Ce₂N₂S (No. 164), temperature: 300 by Boltzmann equation in PET-OMat, on a structure that the potential relaxed and DFT didn't => isotropic average of the lattice thermal conductivity κ_l at 300 K from MLP-based BTE calculations 12.35 W m-1 K-1, phonon thermal conductivity in the direction of highest conductivity at 300 K from Boltzmann transport calculations with an ML potential 14.02 W m-1 K-1, lattice thermal conductivity along the least conductive direction at 300 K (BTE, machine-learned potential) 9.02 W m-1 K-1, max/min LTC anisotropy at 300 K (MLIP-BTE) 1.55, isotopically pure mean κ_L at 300 K (MLIP, BTE) 12.40 W m-1 K-1, mode-averaged relative phonon linewidth ⟨Γ/ω⟩ (MLFF + BTE, 300 K) 1.5 %
ThNa₂F₆ (No. 150) by DFT-r2SCAN => computed VBM–CBM gap 7.34 eV
LuCaTe₂ (No. 166) by phonons alone in r2SCAN, at 300 K => r2SCAN electron mean free path at 300 K 6.9 nm
Li4Pt3Si (R32) by r2SCAN+rVV10 => spin polarization P of the electric current (P < 0 for minority spin) 0.0 %, rms Fermi velocity 4.30 10⁵ m/s, lowest Drude plasma frequency in any crystal direction 3.10 eV, ρλ product 25.1 10⁻¹⁶ Ω m², ρλ figure of merit along the optimum axis 23.4 10⁻¹⁶ Ω m², worst-axis ρλ product 26.0 10⁻¹⁶ Ω m²